First-principles data

compound; space group; system; functional; remark; γ_surf [J/m^2]; experiment
ZrP2(010); Pnma; slab thickness = 5.2 Å; MACE-MPA-0 (machine-learned potential); -; 1.31; -
Cd5SSe4(100); Imm2; slab thickness = 6.5 Å; PBE; -; 0.31; -
MnCdTe2(11-20); P3m1; slab thickness = 9.0 Å; r2SCAN; "not the ground state; doubtful: it includes the strain energy of another functional's geometry"; 0.29; -
wurtzite LiCl(10-10); -; slab thickness = 10.2 Å; r2SCAN; doubtful: it includes the strain energy of another functional's geometry; 0.25; -
LiBC5(010); Amm2; slab thickness = 3.8 Å; PBEsol+D3(BJ); doubtful: it includes the strain energy of another functional's geometry; 4.14; -
In4CdAs4S(11-20); R3m; slab thickness = 4.3 Å; r²SCAN+D3(BJ); doubtful: it includes the strain energy of another functional's geometry; 0.54; -
tetrataenite (FeNi); -; (101) slab, slab thickness = 10.1 Å; PET-OMat-S (machine-learned potential); -; 2.15; -
CaBa2B2O6(100); C2/m; slab thickness = 12.6 Å; PW91; doubtful: it includes the strain energy of another functional's geometry; 0.76; -
Pb2SeTe(110); P4mm; slab thickness = 9.5 Å; PET-MAD-S 1.6 (machine-learned potential); -; 0.24; -
ScGe(110); Cmcm; slab thickness = 11.1 Å; PBEsol; -; 1.80; -
NiPdGe2(100); Pmn2_1; slab thickness = 3.5 Å; PET-OMat-S (machine-learned potential); -; 0.92; -
rock-salt BaTe; Fm-3m; (110) surface, 19.7 Å film; PET-OMAD-S+D3(BJ) (machine-learned potential); -; 0.72; -
AlCuCo(110); F-43m; slab thickness = 7.7 Å; LDA; doubtful: it includes the strain energy of another functional's geometry; 1.11; -
CdZn3O4; Cm; (010) surface, 8.3 Å film; PBE; doubtful: it includes the strain energy of another functional's geometry; 0.95; -
In4AlP3Sb2; Cm; (010) surface, 4.3 Å film; revPBE+D3(BJ); doubtful: it includes the strain energy of another functional's geometry; 0.68; -
ZnSb2(001); Pa-3; slab thickness = 6.6 Å; LDA; -; 0.41; -
Cd3Se2S; Cmc21; (010) surface, 3.7 Å film; r2SCAN; -; 0.30; -
BAlN2; Pmn21; (010) surface, 20.2 Å film; LDA; doubtful: it includes the strain energy of another functional's geometry; 6.14; -
chalcopyrite MgSiP2(110); I-42d; slab thickness = 4.1 Å; MACE-MPA-0 (machine-learned potential); -; 0.75; -
Al5P4As(11-20); R3m; slab thickness = 5.9 Å; LDA; doubtful: it includes the strain energy of another functional's geometry; 1.12; -
AlInSb2(010); Cm; slab thickness = 5.7 Å; PBE; -; 0.13; -
AuPt(11-20); P-6m2; slab thickness = 6.9 Å; PBE; doubtful: it includes the strain energy of another functional's geometry; 1.32; -
stishovite (SiO2); P42/mnm; (100) surface, 4.2 Å film; WC; doubtful: it includes the strain energy of another functional's geometry; 1.38; SiO2 (phase not stated): mean surface energy 0.307 J/m² (silica)
ZnS(001); P4_2/mnm; slab thickness = 11.4 Å; PET-OMat-S (machine-learned potential); -; 0.44; -